| Compound | Symmetry | Case | Method | Volume per atom [Å³ per atom] |
|---|---|---|---|---|
| orthorhombic In$_3$AsSb$_2$ | No. 44 | under biaxial strain of +0.75% in the (001) plane | r2SCAN+D3(BJ)-ATM | 32.7 |
| CuAu-I ordered In$_{0.5}$Ga$_{0.5}$As | No. 115 | [110] axis strained uniaxially by +2% | DFT-PBEsol | 25.5 |